Computed values

At the DD-PBE0 on HSE06 geometries level, a Hg-for-Al substitution in alpha-aluminium oxide [R-3c, rhombohedral] (charge +2, spin 1/2, about C1 symmetry, nucleus: O with 3 Al at 1.93 to 2.11 Å and 1 Hg at 2.05 Å, 2.68 Å from the atom with the most spin) shows a ¹⁷O isotropic hyperfine coupling constant of -8.58 MHz, an anisotropic part b of the ¹⁷O hyperfine interaction (A∥ = a_iso + 2b) of -12.5 MHz, a ¹⁷O NQCC of -9.91 MHz and a net spin within the atom's Voronoi cell of 0.067 electrons.
According to HSE06, the P-B pair (P_Si–B_Si) in hafnon (hafnium orthosilicate) (charge +1, spin 1/2, about Cs symmetry, nucleus: O with 1 B at 1.46 Å and 2 Hf at 2.15 to 2.20 Å, 2.5 Å from the atom with the most spin, mean of 2 alike) has a ¹⁷O isotropic hyperfine coupling constant of -4.15 MHz, an anisotropic part b of the ¹⁷O hyperfine interaction (A∥ = a_iso + 2b) of -7.68 MHz, a ¹⁷O NQCC of -3.98 MHz, an EFG asymmetry parameter η of 0.49, a net spin within the atom's Voronoi cell of 0.042 electrons and a PAW-sphere s spin population of the atom of 0.001 electrons.
At the HSE06 level, N on O's site next to Sn on Hf's site in monoclinic HfO2 [P21/c] (charge +2, spin 1/2, on the O site with 3 Hf at a mean 2.08 Å, about C1 symmetry, nucleus: O with 3 Hf at 2.05 to 2.15 Å, 2.6 Å from the atom with the most spin) shows a ¹⁷O isotropic hyperfine coupling constant of -6.15 MHz, an anisotropic part b of the ¹⁷O hyperfine interaction (A∥ = a_iso + 2b) of -5.43 MHz, a net spin within the atom's Voronoi cell of 0.032 electrons, a PAW-sphere s spin population of the atom of 0.001 electrons and an atomic p spin population ρ_p (PAW sphere) of 0.026 electrons.
At the DD-PBE0 on HSE06 geometries level, the Y-Cl pair (Y_Zr–Cl_O) in baddeleyite (zirconium oxide) (charge +1, spin 1/2, on the O site with 3 Zr at a mean 2.09 Å, about C1 symmetry, nucleus: O with 3 Zr at 2.04 to 2.18 Å, 2.65 Å from the atom with the most spin) (remark: this charge is never the stable one) shows a ¹⁷O isotropic hyperfine coupling constant of -8.09 MHz, an anisotropic part b of the ¹⁷O hyperfine interaction (A∥ = a_iso + 2b) of -8.81 MHz, a ¹⁷O NQCC of -0.90 MHz and a net spin within the atom's Voronoi cell of 0.051 electrons.